Calculated properties

copper [Fm-3m], nitrogen atoms inserted at random interstitial positions, 2.9 for every 100 atomic sites of the perfect crystal; PBEsol; rms displacement u_rms of atoms from their lattice sites 0.06 Å; largest principal strain against the perfect crystal at equal volume (in any cell, uncertain by up to 2 points) 0.3 %; average number of Cu neighbors per interstitial atom 6
rhodium [Fm-3m], carbon atoms inserted at random interstitial positions, 12.0 for every 100 atomic sites of the perfect crystal; PBEsol; rms displacement u_rms of atoms from their lattice sites 0.10 Å; largest principal strain against the perfect crystal at equal volume (in any cell, uncertain by up to 2 points) 0.2 %; average number of Rh neighbors per interstitial atom 6
nickel monosilicide [Pnma], randomly distributed Ni vacancies, concentration 24% on the nickel sublattice, 12.0 per 100 sites overall; PBEsol (remark: a cell changed shape, which a film might not allow); rms displacement u_rms of atoms from their lattice sites 0.24 Å; largest principal strain against the perfect crystal at equal volume (in any cell, uncertain by up to 2 points) 6.3 %
Al3Ti [I4/mmm], antisite disorder, D022 structure, long-range order parameter 0.89, where 1 is ordered and 0 random; PBEsol; rms displacement u_rms of atoms from their lattice sites 0.04 Å; largest principal strain against the perfect crystal at equal volume (in any cell, uncertain by up to 2 points) 1.4 %
iridium [Fm-3m], random distribution of Al on the Ir sublattice, 5.8 for every 100 atomic sites of the perfect crystal; PBEsol; rms displacement u_rms of atoms from their lattice sites 0.02 Å; largest principal strain against the perfect crystal at equal volume (in any cell, uncertain by up to 2 points) 0.1 %
titanium aluminide [P4/mmm], random distribution of Ti on the Al sublattice, concentration 6% on the aluminum sublattice, 2.9 per 100 sites overall; PBEsol; rms displacement u_rms of atoms from their lattice sites 0.03 Å; largest principal strain against the perfect crystal at equal volume (in any cell, uncertain by up to 2 points) 1.4 %
vanadium trialuminide [I4/mmm], antisite mixing between the sublattices, D0₂₂-type, Bragg-Williams order parameter 0.75, ordered: 1, random: 0; PBEsol; rms displacement u_rms of atoms from their lattice sites 0.08 Å; largest principal strain against the perfect crystal at equal volume (in any cell, uncertain by up to 2 points) 2.5 %
tantalum disilicide [P6_222], random distribution of Si on the Ta sublattice, concentration 37% on the tantalum sublattice, 12.2 per 100 sites overall; PBEsol (remark: the lattice partly rebuilt itself on relaxing); rms displacement u_rms of atoms from their lattice sites 0.45 Å; largest principal strain against the perfect crystal at equal volume (in any cell, uncertain by up to 2 points) 1.0 %
Ta [Im-3m], randomly placed interstitial H atoms, 12.0 per 100 lattice sites; PBEsol; rms displacement u_rms of atoms from their lattice sites 0.05 Å; largest principal strain against the perfect crystal at equal volume (in any cell, uncertain by up to 2 points) 0.2 %; average number of Ta neighbors per interstitial atom 4
IrAl [Pm-3m], hydrogen atoms inserted at random interstitial positions, 2.8 for every 100 atomic sites of the perfect crystal; PBEsol; rms displacement u_rms of atoms from their lattice sites 0.06 Å; largest principal strain against the perfect crystal at equal volume (in any cell, uncertain by up to 2 points) 2.5 %; average number of Al neighbors per interstitial atom 3; average number of Ir neighbors per interstitial atom 2
titanium [P6_3/mmc], boron atoms inserted at random interstitial positions, 3.1 for every 100 atomic sites of the perfect crystal; PBEsol; rms displacement u_rms of atoms from their lattice sites 0.12 Å; largest principal strain against the perfect crystal at equal volume (in any cell, uncertain by up to 2 points) 0.6 %; average number of Ti neighbors per interstitial atom 6
molybdenum [Im-3m], random distribution of Al on the Mo sublattice, 3.0 for every 100 atomic sites of the perfect crystal; PBEsol; rms displacement u_rms of atoms from their lattice sites 0.02 Å; largest principal strain against the perfect crystal at equal volume (in any cell, uncertain by up to 2 points) 0.1 %
Pt2Al3 [P-3m1], randomly placed Al atoms on Pt sites, 6.0 per 100 lattice sites, or 15% of the Pt sites; PBEsol; rms displacement u_rms of atoms from their lattice sites 0.16 Å; largest principal strain against the perfect crystal at equal volume (in any cell, uncertain by up to 2 points) 1.1 %
tantalum carbide [Fm-3m], random distribution of B on the C sublattice, concentration 6% on the carbon sublattice, 2.9 per 100 sites overall; PBEsol; rms displacement u_rms of atoms from their lattice sites 0.01 Å; largest principal strain against the perfect crystal at equal volume (in any cell, uncertain by up to 2 points) 0.1 %
Al3Lu [Pm-3m], random distribution of Lu on the Al sublattice, concentration 8% on the aluminum sublattice, 5.8 per 100 sites overall; PBEsol; rms displacement u_rms of atoms from their lattice sites 0.16 Å; largest principal strain against the perfect crystal at equal volume (in any cell, uncertain by up to 2 points) 0.4 %
ruthenium aluminide [Pm-3m], antisite mixing between the sublattices, degree of long-range order η = 0.51, 1 for perfect order, 0 for a random alloy; PBEsol; rms displacement u_rms of atoms from their lattice sites 0.21 Å; largest principal strain against the perfect crystal at equal volume (in any cell, uncertain by up to 2 points) 1.4 %